Computed values

Within r2SCAN, interstitial H in an amorphous HfO2/amorphous SiO2 stack between TiN(001) electrodes with 1.7 extra O per nm² (8.5 Å from the electrode's outer plane at interface 1 (with the amorphous HfO2) and 3.7 Å from the boundary between the oxides, in the amorphous HfO2, 8.6×10¹³ per cm²) (remark: one site in one model; includes a wider rearrangement of the stack; a lone defect's would differ; only one void was searched; not checked against measurements) is found to have an E^f at EF of the metal electrode, vs. H2 molecules of -0.23 eV.

the reaction AlH(CH3)2* → AlH(CH3)* + CH3* on Al-terminated γ-TiAl(110) precovered with 7.3 Br per nm² (1.37 nm² cell) was studied in RPBE//rev-vdW-DF2 (remark: this method puts whole depositions too far uphill; the surface itself rearranges; the layer rearranges into a lower form than its reference; an adsorbed state may be short-lived; the layer has a lower arrangement that the search missed; may include a further rebuilding of the surface), where its reaction energy with each species adsorbed separately equals -0.01 eV.

The etch step *RuOCl + *Cl → RuOCl2(g) (the Ru is an adatom, and takes Cl from the terrace) on Ru(10-10) + 1.1 Cl nm⁻² (terrace) (0.92 nm² cell) was studied in RPBE//r²SCAN+rVV10 (remark: not checked against measurements; its electronic state is in doubt; r2SCAN+rVV10's magnetism here may be an artefact), where its ΔE_rxn (to adsorbed products) equals 0.42 eV.

An In atom (bonded to 5 O; 2.87 Å from the defect) at an O vacancy holding two H (charge +2; as one H on metal and a hydroxyl; the missing O was bonded to 4 In; nearest metals In at 2.1 Å, In at 2.3 Å, In at 2.5 Å, In at 2.6 Å and Ga at 3.3 Å) in amorphous In-Ga-Zn-O (In:Ga:Zn = 4:1:1) was studied in r2SCAN (remark: such values missed their lab check, which had only other elements; a learned potential made the glass), where its C_Q(¹¹⁵In) equals -255 MHz and its quadrupolar asymmetry parameter ηQ equals 0.23.

a shorted capacitor of wurtzite Al0.75Y0.25N (0001) between Hf(0001) electrodes (8 cation planes thick, ordered alloy with zigzag chains of the rarer cation, hcp Hf strained to fit the film, single domain) was studied in r²SCAN+rVV10 (remark: not checked against measurements; the electrode is strained by up to 5.0%; an interface reacted), where its polarisation along the film normal at mid-thickness as a proportion of its bulk value equals 102 %.

Within r²SCAN+rVV10, the band of the antisymmetric Ru-C stretch of C bonded to O and Ru (mixed with the skeletal bend at Ru bonded to six C and O; rock of CH3 bonded to C; the lower in wavenumber of 2 such; one mode per cell) at the reacting site after the step Ru(dmbd)(CO)3 → Ru(dmbd)(CO)2* + CO (dmbd = 2,3-dimethylbutadiene) on hydroxylated α-Al2O3(0001), with 15.3 bridging OH per nm² (1.4 nm² cell) (remark: not checked against measurements; the product may have lower forms) is found to have an out-of-plane IR intensity per cell of 0.2 km/mol.

AlH3(N(CH3)3) adsorbed on Al/Co-terminated CoAl(110) precovered with 6.6 CO per nm² (0.91 nm² cell) was studied in optB88-vdW//rev-vdW-DF2 (remark: the same calculation in rev-vdW-DF2 missed its lab check on clean surfaces), where its adsorption energy ΔE_ads (exothermic negative) equals -2.91 eV.

Within r²SCAN-D4//ωB97X-D3(BJ), the gas-phase ion-pair formation e⁻ + HfCl3(NMe2) → HfCl3⁻ + NMe2⁺ (rearranged) + e⁻ (remark: not checked against measurements) is found to have a reaction threshold energy from thermochemistry at 0 K of 8.91 eV.

Within r²SCAN+rVV10, cubic rocksalt (B1) GaN with calcium and tin substituting 8.33% and 8.33% of the cations, respectively (stress-free, one quasi-random Ga40Ca4Sn4N48 cell) (remark: not checked against measurements) is found to have an a-axis lattice parameter of 4.314 Å.

Within r2SCAN, an In atom (bonded to 6 O; 3.20 Å from the defect) at interstitial H (charge +1; as a hydroxyl; nearest metals Ga at 2.2 Å, In at 2.6 Å, In at 3.0 Å, Ga at 3.1 Å and In at 3.2 Å) in amorphous In-Ga-O with In:Ga = 3:1 (remark: not checked against measurements; a learned potential made the glass; without the cell's charged background, about 0.2 eV higher per unit of positive charge; with the core hole its sign may differ) is found to have a ΔEB(In 1s, initial state) with respect to the pristine-film In average of -0.08 eV and an initial-state In 1s core-level shift (CLS) from the same atom's binding energy in the pristine structure of 0.06 eV.

interstitial H near the interfaces of the Si(001)/SiO2/ZrO2 stack (0.7 Å into the amorphous SiO2 from interface 2, the first interface of SiO2 with ZrO2, bonded to 1 O at charge +1, bonded to 2 Zr at charge -1) was studied in HSE06 (remark: one site in one model; its depth differs with its charge), where its total spin magnetisation in charge state -1 equals 0.00 μB, its nearest-neighbour distance of the H atom (H–Zr), q = -1 equals 1.905 Å and its IAO charge on the hydrogen atom (q = -1) equals -0.21 e.

Ru on Sn's site in rutile SnO2 (P42/mnm) (charge 0, spin 1, about D2h symmetry, nucleus: O with 3 Sn at 2.06 to 2.07 Å, 4.25 Å from the atom with the most spin, mean of 8 alike) was studied in r²SCAN on HSE06 geometries, where its ¹⁷O quadrupolar coupling constant CQ equals 6.38 MHz and its atomic spin population (Voronoi partitioning) equals 0.003 electrons.

Within LDA on r²SCAN+rVV10 geometries, a slab model of the orthorhombic Pca21 ZrO2 (111) surface (free-standing, 6 cation layers) (polar axis c, 1×2 cell, with 2 × (OH⁻ added on the positive face and H⁺ added on the negative face), doped with 2 Y for Zr and 1 O vacancy per 92 Å² cell, dopants in the outermost cation layer at the polarization's positive face) (remark: not checked against measurements) is found to have a solution energy with chemical potentials set by bixbyite-type Y2O3 and m-ZrO2 of -1.033 eV per Y.

An O atom (bonded to 3 Ga; 2.82 Å from the defect) at an O vacancy holding one H (charge -1; as H on metal; the missing O was bonded to 3 Ga; nearest metals Ga at 1.9 Å, Ga at 2.1 Å, Ga at 2.2 Å, Ga at 3.2 Å and Ga at 3.3 Å) in amorphous In-Ga-O with In:Ga = 1:5 was studied in r2SCAN (remark: such values missed their lab check; a learned potential made the glass; metals trap two of the electrons, and in HSE06 such forms are almost never as stable as charge +1), where its ¹⁷O QCC (C_Q) equals 4.83 MHz and its quadrupolar asymmetry parameter ηQ equals 0.71.

A Zn atom (bonded to 4 O; 3.51 Å from the defect) at an O vacancy (charge 0; the missing O was bonded to 1 In and 3 Zn; nearest metals Zn at 1.5 Å, Zn at 2.0 Å, Zn at 2.4 Å, In at 2.5 Å and Zn at 3.1 Å) in amorphous In-Zn-O with In:Zn = 1:5 was studied in HSE06 on r²SCAN geometries (remark: such values missed their lab check; a learned potential made the glass), where its ⁶⁷Zn quadrupolar coupling constant C_Q equals -9.5 MHz.

Within harmonic transition-state theory on rev-vdW-DF2, the reaction Rh(cod)(Cp)* → Rh(cod)* + (Cp)* on Rh(111) precovered with 7.6 CO per nm² (1.57 nm² cell, cod: 1,5-cyclooctadiene) (remark: this method missed its lab check on clean surfaces' barriers; the path may rise further; any barrier to entering the layer is left out; only an estimate, as no saddle converged; may be too fast, as any rise to the separated fragments isn't counted) is found to have a common logarithm of the reaction probability per surface collision from the gas phase at 300 °C, layer blocking not included of 0.0.

Within r²SCAN+rVV10//rev-vdW-DF2, NiCl2 on the Ni-terminated (100) surface of δ-Ni2Si (axes b < a < c) bearing 3.8 N(CH3)2 species per nm² (1.05 nm² cell) (remark: the same calculation in rev-vdW-DF2 missed its lab check on clean surfaces; the surface itself rearranges; the layer rearranges into a higher form than its reference, and a lower one may exist) is found to have an adsorption energy ΔE_ads (exothermic negative) of -3.11 eV and a shift in adsorption energy vs. the clean surface (positive if weaker) of 0.58 eV.

Within r²SCAN+rVV10, the ligand transfer F* + AlCl(CH3)2 → CH3* + AlFCl(CH3), which hands CH3 to the added Ga atom (originally bonded to 6 F) on GaF3(01-12) with one added GaF3 unit (2.01 nm² cell) is found to have a ZPE correction to Ea (from the adsorbed state) of -0.01 eV, a difference in zero-point vibrational energy between the transition state and the separated reactants of 0.04 eV, a zero-point correction to the adsorption energy before reaction of 0.05 eV and a zero-point correction to ΔEr, non-interacting reactants to non-interacting products of 0.03 eV.

An O atom (neighbours Ga at 1.87 Å (which has 4 O), Ga at 1.89 Å (4 O), Zn at 2.10 Å (4 O); 2.52 Å from the defect) at an O vacancy with one H 3.9 Å away (charge -1; as H on metal; the missing O was bonded to 2 Ga and 1 Zn; the metals nearest to the vacant site are Zn at 1.2 Å, Ga at 1.8 Å, Ga at 2.2 Å, Zn at 3.1 Å and Zn at 3.6 Å) in amorphous In-Ga-Zn oxide (In:Ga:Zn = 1:3:2) was studied in LAK ΔSCF on r²SCAN geometries (remark: not checked against measurements; a learned potential made the glass; metals trap two of the electrons, and in HSE06 such forms are almost never as stable as charge +1; includes a lasting rearrangement of the glass; without the cell's charged background, about 0.2 eV higher per unit of positive charge), where its O 1s core-level binding energy shift relative to the O average in the defect-free film equals 0.19 eV.

Within r2SCAN, Ce-doped Zn2SnO4 (P4122), 12.5% Ce_Sn, 1.5×10²¹ cm⁻³ (periodic array of neutral dopants, at the undoped r2SCAN lattice, no spin-orbit coupling) (remark: not checked against measurements) is found to have a no. of free carriers per dopant (host conduction or valence band) of 0.00.

Within harmonic transition-state theory on optB88-vdW//rev-vdW-DF2, the reaction Al(CH3)2Cl* → Al(CH3)Cl* + CH3* on Al/Ni-terminated NiAl(110) precovered with 8.5 CO per nm² (0.94 nm² cell) (remark: the same calculation in rev-vdW-DF2 missed its lab check on clean surfaces' barriers; the barrier may be too high, as the path starts above the reactants' lowest state; any barrier to entering the layer is left out; may be too fast, as any rise to the separated fragments isn't counted) is found to have a common logarithm of the reaction probability per surface collision from the gas phase at 300 °C, layer blocking not included of -6.5.

The Cd_Ga–H_i complex in 3C-GaP (charge -1, spin 1/2, about C3v symmetry, nucleus: Ga with 4 P at 2.33 to 2.37 Å, 7.75 Å from the atom with the most spin, mean of 3 alike) was studied in PBEsol on HSE06 geometries (remark: this charge is never the stable one; the isotropic part lacks core polarization), where its ⁶⁹Ga isotropic hyperfine coupling equals 45.1 MHz and its ⁶⁹Ga anisotropic hyperfine parameter b (A∥ = a + 2b) equals 1.50 MHz.

Within r²SCAN molecular dynamics, the recoil ejection of GeF from the surface of initially bare Ge(100), with buckled dimers (p(2×2)), then modified (added F: 3.1 per nm²) (kick along the outward normal to the group GeF as a whole, which has 3 Ge-Ge bonds to the surface and whose Ge lies 1.67 Å below the highest atom, 1.28 nm² cell at 0 K, one trajectory after a recoil of 5.666 eV) is found to have a ΔE_pot at 174.07 fs of 4.43 eV and a ΔE_pot at 219.84 fs of 4.75 eV.

Zn_La in A-type La2O3 (charge +2, spin 3/2, about C3v symmetry, nucleus: La with 7 O at 2.30 to 2.70 Å, 2.7 Å from the atom with the most spin, mean of 3 alike) was studied in r²SCAN on HSE06 geometries (remark: a lower, rearranged state exists; the ground state is unsure), where its atomic spin population (Voronoi partitioning) equals 0.011 electrons.

N on O's site next to a vacancy of Mg in MgO (Fm-3m) (charge +1, Cs symmetry, local vibrational mode: the only one, mainly a stretch of O-N) was studied in r2SCAN, where its fraction of the mode's kinetic energy localized on the defect's N atom equals 0.54, its fractional contribution to the kinetic energy of the mode from one oxygen atom located 1.32 Å from the defect nitrogen equals 0.45 and its vibration angle of the defect's N atom from a ⟨110⟩ direction equals 9 degrees.

the formation of [Rh(NH3)5(H2O)]³⁺ from [Rh(NH3)4(H2O)2]³⁺ and NH3 in water with loss of H2O was studied in DLPNO-CCSD(T)/CBS//B3LYP-D4 plus ωB97M-V/SMD solvation with no outer waters (remark: the same calculation in ωB97M-V/SMD missed its lab check; the method's mean absolute error on like measurements is 9.5 log units), where its log₁₀ K_bind (25 °C) equals 10.9.

Within HSE06 ΔSCF on r²SCAN geometries, the Al_Sc–V_O complex in cubic Sc2O3 (Ia-3, no. 206) (charge 0, on the Sc site with 6 O at 2.12 Å, atom: Al with 5 O at 1.90 to 1.97 Å, part of the defect) (remark: such values missed their lab check, which had only other elements) is found to have a ΔEB(Al 2p) relative to Al_Sc (q = 0) of -0.45 eV.

gaseous ZnMe(NMe2) (name: (dimethylamido)(methyl)zinc) was studied in binary-encounter-Bethe (BEB) theory on G0W0 levels//ωB97X-D3(BJ) (remark: this method missed its lab check), where its maximum total electron ionization cross section σ_max equals 14.9 Å².

Be on C's site next to Be on C's site in C (Fd-3m) (in its lowest form at each charge) was studied in HSE06, where its change in defect formation energy at -1.5% volumetric strain under hydrostatic deformation, charge state -1, Fermi level at the VBM equals 298 meV, its change in defect formation energy at +1.5% volumetric strain under hydrostatic deformation, charge state -1, Fermi level at the VBM equals -303 meV, its change in defect formation energy at -2% biaxial strain in the (001) plane, most favorable orientation, charge state -1, Fermi level at the VBM equals 417 meV, its change in defect formation energy at +2% biaxial strain in the (001) plane, most favorable orientation, charge state -1, Fermi level at the VBM equals -1066 meV, its ΔE_form (-1% strain, uniaxial stress ∥ [110], q = -1, EF at VBM, most stable orientation) equals 1 meV and its ΔE_form (+1% strain, uniaxial stress ∥ [110], q = -1, EF at VBM, most stable orientation) equals -366 meV.

An O atom (bonded to 1 In, 1 Ga and 1 Zn at 1.85 to 2.03 Å) in amorphous In-Ga-Zn-O (In:Ga:Zn = 3:2:1) (defect-free, quenched sample 6) was studied in r²SCAN with semicore states (remark: such values missed their lab check; a learned potential made the glass), where its ¹⁷O QCC (C_Q) equals 5.56 MHz.

Within optB86b-vdW on r²SCAN geometries, Hf_Mo in Mo3Si (Pm-3n, no. 223) (rich limits set by the pure elements or spontaneous vacancies, ignoring other compounds) (remark: not checked against measurements) is found to have a solution energy of Hf under Mo-rich conditions, relative to bulk Hf of -0.13 eV and a solution energy of Hf under Si-rich conditions, relative to bulk Hf of -0.54 eV.

the transition state for diffusion of N into the stepped Ir(211) surface (the most weakly bound atom of an adsorbed layer of 5.5 N atoms/nm² (4 per cell), with the others left on the surface, between its most stable site on the surface and that up to 2.15 Å deep) was studied in rev-vdW-DF2, where its perpendicular height of nitrogen measured from the outermost atoms of the clean surface equals -0.56 Å, its N–Ir nearest-neighbour distance equals 1.90 Å, its distance d_N–N to the nearest neighbouring N of the overlayer equals 2.91 Å and its Bader charge on N equals -0.74 e.